DFT results

HCOOH* → COOH* + H* on Rh(211) precovered with 9.4 CO/nm², 1.07 nm² cell by harmonic transition-state theory on RPBE//rev-vdW-DF2 (remark: the layer rearranges into a higher form than its reference, and a lower one may exist; the barrier may be too high, as the path starts above the reactants' lowest state) -> log10 of the reverse rate constant in s⁻¹ at 300 °C, per site at unit coverages 8.2
amorphous In-Zn oxide (In:Zn = 1:3), In atom (bonded to 5 O; 2.69 Å from the defect) (the higher in coupling of 2 such) at interstitial H (charge +1; as a hydroxyl; nearest metals Zn at 2.4 Å, Zn at 2.5 Å, In at 2.6 Å, In at 2.7 Å and In at 2.7 Å) by HSE06 on r2SCAN geometries (remark: such values missed their lab check, which had only other elements; a learned potential made the glass) -> C_Q(¹¹⁵In) 194 MHz
non-crystalline Ga-Zn oxide of metal composition Ga:Zn = 5:1, Ga atom (bonded to 4 O; 2.53 Å from the defect) at interstitial H (charge +1; as a hydroxyl; nearest metals Ga at 2.5 Å, Ga at 2.6 Å, Ga at 2.6 Å, Ga at 2.7 Å and Ga at 3.3 Å) by DFT (r2SCAN) (remark: not checked against measurements; a learned potential made the glass; includes a lasting rearrangement of the glass; without the cell's charged background, about 0.2 eV higher per unit of positive charge; with the core hole its sign may differ) -> initial-state gallium 1s core-electron binding energy minus its mean value in the film without defects 0.26 eV, initial-state gallium 1s core-electron binding energy minus that of the same atom without the defect 0.45 eV
amorphous InGaZnO4 capped with amorphous HfO2, O atom (bonded to 3 Hf at 2.10 to 2.14 Å; 5.7 Å into the amorphous HfO2 from the interface) in a stack by r2SCAN ΔSCF on HSE06 geometries (remark: atoms' shifts narrowly missed their lab check; one small model of the interface) -> oxygen 1s binding energy minus its average over the interior of the amorphous HfO2 layer -0.01 eV
Pd2Si (P-62m, #189), Ni_i migration by PBEsol on r2SCAN geometries (remark: not checked against measurements; the whole cell distorts, so it may depend on the cell's size) -> migration barrier within the (001) plane 1.92 eV, migration barrier in all three dimensions 2.94 eV, transition-state solution energy of Ni, highest saddle, vs. elemental bulk Ni 2.50 eV
product complex of the gas-phase ligand exchange NiH(tmeda)Cl + AlH3 → NiH2(tmeda) + AlH2Cl, triplet; tmeda: tetramethylethylenediamine by ωB97X-V -> Al–Cl distance (bond formed in the reaction) 2.17 Å, Al-Cl MBO (bond formed on reaction) 0.95
AlN(0001) with 3/4 ML of F (1 ML = one per top-layer Al atom), C atom (bonded to H, N and C; C-N 1.35 Å, C-C 1.38 Å) of intact adsorbed pyridine, coverage 1.00 per nm² by HSE06 ΔSCF on r2SCAN+rVV10 geometries (remark: its lab check passed, but had no case like this; the slab has an unscreened polarization field; the slab's own field lowers the top's lines by roughly 0.55 eV against the substrate's; a bond of the surface opens) -> C 1s core-level binding energy (CLBE, from the surface's pre-adsorption vacuum level, aligned to one measured peak) 291.59 eV
first transition state (TS1) in the aqueous reaction of F⁻ with WO2(OH)-OWO2OH (WO3 model cluster, W-O scission), 4 further explicit waters, etchant at 1 mol/L, a path on which the metal first binds the new group; at this point: W-F forms and H transfer by ωB97M-V/SMD//B3LYP-D4 -> W-O Wiberg bond order (bond to the leaving group) 0.74, IAO charge on the central W atom 2.05 e, IAO-derived partial atomic charge on the O being displaced -0.85 e, W-F Wiberg bond order (forming bond) 0.13
β-Si3N4(0001) with surface densities of 6.0 nm⁻² for NH2 and 6.0 nm⁻² for NH, band of the rock of CH3 bonded to C (the 2nd highest in wavenumber of 4 such; 4 modes per cell) at the reacting site after the step N-H* + Mo(NtBu)2(NMe2)2 → N-Mo(NtBu)2(NMe2)* + HNMe2, 1.5 nm² cell by rev-vdW-DF2 (remark: not checked against measurements; the product may have lower forms) -> surface-normal component of the infrared intensity per cell 0.8 km/mol
F adsorbed on clean GaAs(110), coverage 22.2 nm⁻², reaction HF(g) → F(surface) + 1/2 H2(g), 1.35 nm² cell by rev-vdW-DF2//r2SCAN+rVV10 (remark: r2SCAN+rVV10 missed its lab check on metals; a rebuilt layer, which a real surface needn't reach) -> coverage-averaged reaction energy, 0 → this coverage -0.49 eV
interstitial F in amorphous In-Ga-Zn oxide (In:Ga:Zn = 2:1:3) by DD-PBE0 (remark: a learned potential made the glass; not checked against measurements; a lower hop is often missed; one hop doesn't show how mobile it is) -> SD of the lowest hop barrier over sites, F hopping at charge -1 0.27 eV
Mg-doped GaP (F-43m, 3.9×10²⁰ cm⁻³, 1.56% of Ga sites substituted), periodic array of neutral dopants, at the undoped r2SCAN lattice, no spin-orbit coupling by DFT (r2SCAN) (remark: not checked against measurements) -> εv − εF 0.130 eV, εc − εF 1.966 eV
reaction Al(CH3)3* → Al(CH3)2* + CH3* on Al-terminated RuAl(100) precovered with 2.5 acac per nm², 1.61 nm² cell, acac: acetylacetonate by rev-vdW-DF2 (remark: this method missed its lab check on clean surfaces' barriers) -> reverse reaction barrier with respect to separately adsorbed products 1.30 eV
HfSiO4 (I4_1/amd, #141), defect pair of a fluorine dopant on an oxygen site and a lanthanum dopant on a hafnium site (FO–LaHf), charge 0 by DFT (r2SCAN) -> O Bader charge (mean of 2 atoms, 3.4 Å from defect centre) -1.50 e, O Bader charge (mean of 3 atoms, 3.5 Å from defect centre) -1.49 e
glassy Ga2O3, O atom (bonded to 3 Ga; 2.77 Å from the defect) at an O vacancy with one H 2.1 Å away (charge -1; as H on metal; the missing O was bonded to 3 Ga; the metals nearest to the vacant site are Ga at 1.4 Å, Ga at 1.6 Å, Ga at 2.2 Å, Ga at 3.2 Å and Ga at 3.6 Å) by DFT (r2SCAN) (remark: such values missed their lab check; a learned potential made the glass; metals trap two of the electrons; the sign means little, as η is near 1) -> ¹⁷O quadrupole coupling C_Q (eQV_zz/h) 5.60 MHz, quadrupolar asymmetry 0.99
(101)-oriented alpha-cristobalite SiO2 with a silanol number of 4.9 OH/nm2 (all single silanols), reaction O-Sn(OMe)3* + H2O → O-Sn(OH)(OMe)2* + MeOH (co-reactant's ligand exchange; following O-H* + Sn(OMe)4 → O-Sn(OMe)3* + MeOH; the grafted Sn is bonded to one O and one OH of the surface), 1.63 nm² cell by HSE06-D3(BJ)//r2SCAN+rVV10 -> position of the reacted slab's lowest empty electronic state relative to E_vac after release of any product gas -2.47 eV
Mg on Ga's site with added H near the interface of SiO2 on the polar faces of GaN, 3.5 Å into the GaN from interface 1, the Ga face, (0001), of GaN against SiO2 by hybrid DFT (HSE06) (remark: one site in one model; shallow levels aren't counted) -> charge state stable throughout the band gap of GaN 0.00 e
the reaction Co(CH3CH(CH2)CH3)(tmeda)Cl* → Co(CH3C(CH2)CH3)(tmeda)Cl* + H* on Al/Co-terminated CoAl(110), tmeda: tetramethylethylenediamine by harmonic transition-state theory on r2SCAN+rVV10//rev-vdW-DF2 (remark: the same calculation in rev-vdW-DF2 missed its lab check on barriers; a bond is so stretched that an adsorbate may be little more than its pieces; the energy of spin polarization is rev-vdW-DF2's; may be too high, as its change with spin is borrowed; the barrier may be far too high, as the path may not begin at the reactant's lowest pose; the slab's lower magnetic state isn't used) -> lg(k_fwd/s⁻¹) at 200 °C 5.6, lg(k_fwd/s⁻¹) at 300 °C 6.9, lg(k_fwd/s⁻¹) at 400 °C 7.8, log10 of the reverse rate constant in s⁻¹ at 300 °C, per site at unit coverages 3.2
BN (F-43m), C on B's site next to a vacancy of B, charge 0, spin 1, about Cs symmetry, nucleus: B with 4 N at 1.52 to 1.59 Å, 3.05 Å from the atom with the most spin, mean of 2 alike by r2SCAN on HSE06 geometries (remark: in a test radical the isotropic part was over 25% off the all-electron value) -> a_iso(¹¹B) -8.62 MHz, b(¹¹B) (A∥ = a + 2b) 1.34 MHz
reaction MoO2(acac)2* + O* → MoO2(CH3C(O)CC(CH3)O)(acac)* + OH* on Mo(110) precovered with 9.1 O per nm², 1.75 nm² cell, acac: acetylacetonate by rev-vdW-DF2 (remark: this method missed its lab check on clean surfaces' barriers; the clean surface's cell may differ in width) -> TS energy shift, covered minus clean surface, gas-referenced 1.86 eV
amorphous In-Zn oxide (In:Zn = 1:1), O atom (bonded to 2 In and 2 Zn; 2.63 Å from the defect) at interstitial H (charge +1; as a hydroxyl; nearest metals Zn at 2.3 Å, Zn at 2.3 Å, Zn at 2.6 Å, Zn at 2.9 Å and In at 3.0 Å) by LAK on r2SCAN geometries (remark: such values missed their lab check; a learned potential made the glass) -> ¹⁷O quadrupole coupling C_Q (eQV_zz/h) -1.30 MHz
hexagonal La2O3 (P-3m1), Al on La's site next to Ge on La's site, charge -1, C1 but nearly Cs symmetry, local vibrational mode: the 3rd highest of 4, mainly a stretch of O-Al by DFT (r2SCAN) (remark: its lab check passed, but had no case like this) -> mode frequency (harmonic) 652 cm⁻¹
GaN, chromium dopant on a gallium site (CrGa), charge -1, spin 2, about C3v symmetry, nucleus: Ga with 4 N at 1.92 to 1.97 Å, 3.17 Å from the atom with the most spin, mean of 3 alike by DD-PBE0 on HSE06 geometries -> ⁶⁹Ga quadrupole coupling constant -10.3 MHz, Voronoi spin population of the atom 0.011 electrons
Pca2_1 HfO2 (010) slab in vacuum (6 cation layers), polar axis c, bare by one-shot HSE06 on r2SCAN+rVV10 orbitals and geometries (remark: not checked against measurements; it may have no barrier to the lower form; only metastable) -> E_surf (mean of both faces) 1.9 J/m², relative energy ΔE referenced to monoclinic P21/c bulk 601.4 meV per cation
gas-phase ligand exchange Ir(Me-amd)(CO)2 + AlCl3 → IrCl(CO)2 + Al(Me-amd)Cl2, Me-amd: N,N'-dimethylacetamidinate by ωB97M-V//ωB97X-D3(BJ) (remark: not checked against measurements) -> ΔHr(T = 298 K) -0.7 kJ/mol, Gibbs free energy of reaction at 100 °C and 1 bar -4.5 kJ/mol, Gibbs free energy of reaction at 200 °C and 1 bar -5.6 kJ/mol, Gibbs free energy of reaction at 300 °C and 1 bar -6.6 kJ/mol, Gibbs free energy of reaction at 400 °C and 1 bar -7.6 kJ/mol
TiB2 (P6/mmm, #191), gold dopant on a titanium site (AuTi), rich limits set by the pure elements or spontaneous vacancies, ignoring other compounds by DFT (r2SCAN) (remark: not checked against measurements; may not be converged with the cell's size) -> defect formation energy of dissolved Au, Ti-rich chemical potentials, bulk Au reference 7.78 eV, defect formation energy of dissolved Au, B-rich chemical potentials, bulk Au reference 4.42 eV
amorphous Al2O3 with 7.2 OH per nm², surface O atom (bonded to 2 Al; 4.8 Å below the adsorbate-free surface's top heavy atom) beside the adsorbed product of the step O-H* + InMe3 → O-InMe2* + CH4, coverage 0.90 per nm² by PBEsol ΔSCF on r2SCAN+rVV10 geometries (remark: its lab check passed, but had no case like this; one small patch, and a learned potential made the glass; the surface is metastable, as it has a lower form; the product may have lower forms) -> O 1s core-level binding energy (CLBE, from the surface's pre-adsorption vacuum level, aligned to one measured peak) 534.76 eV, O 1s binding energy shift relative to the substrate peak -1.28 eV
tetragonal PbTiO3 (P4mm), Ir on Pb's site by DD-RSH-CAM -> photoluminescence linewidth at 300 K for recombination of a conduction-band electron with the defect in charge state 0 0.65 eV
dissociation of Al(N(CH3)2)Cl2* into AlCl2* and N(CH3)2* on Al-terminated Ni2Al3(10-11) by harmonic transition-state theory on r2SCAN+rVV10//rev-vdW-DF2 (remark: the same calculation in rev-vdW-DF2 missed its lab check on barriers) -> lg(k_fwd/s⁻¹) at 200 °C 1.6, lg(k_fwd/s⁻¹) at 300 °C 3.8, lg(k_fwd/s⁻¹) at 400 °C 5.3, log10 of the reverse rate constant in s⁻¹ at 300 °C, per site at unit coverages 7.4, log10 of the reaction probability per gas-surface collision at 300 °C 0.0
Fe (Im-3m), Cl migration by the interstitial mechanism, ferromagnetic by RPBE + harmonic transition-state theory (remark: not checked against measurements; the small cell strains the interstitial, raising its energy; the small cell strains the saddle, raising its energy; most of the impurity would be trapped at vacancies, so a measured diffusivity would be lower) -> common logarithm of the diffusion constant in m² s⁻¹ at 100 °C -9.5, common logarithm of the diffusion constant in m² s⁻¹ at 400 °C -8.4, common logarithm of the diffusion constant in m² s⁻¹ at 800 °C -7.9, apparent activation energy of the diffusion coefficient at 400 °C 0.18 eV, log₁₀ of the diffusivity prefactor in m²/s at 400 °C -7.0
NiCp(NO) adsorbed on Ni/Si-terminated NiSi(111) precovered with 5.2 Cl per nm², 1.16 nm² cell by optB88-vdW//rev-vdW-DF2 (remark: the same calculation in rev-vdW-DF2 missed its lab check on clean surfaces; the layer rearranges into a higher form than its reference, and a lower one may exist; the search may have missed a lower arrangement of the layer) -> adsorbate binding energy (negative = attractive) -1.88 eV, weakening of adsorption relative to the clean surface (positive if weaker) 0.98 eV
a-InGaZnO (In:Ga:Zn = 2:3:1), In atom (bonded to 7 O; to 6 O without the defect; 3.39 Å from the defect) at interstitial H (charge +1; as a hydroxyl; nearest metals Ga at 2.5 Å, In at 2.6 Å, In at 2.8 Å, In at 2.8 Å and In at 3.1 Å) by DFT (r2SCAN) (remark: such values missed their lab check, which had only other elements; a learned potential made the glass) -> C_Q(¹¹⁵In) 155 MHz, quadrupolar asymmetry 0.84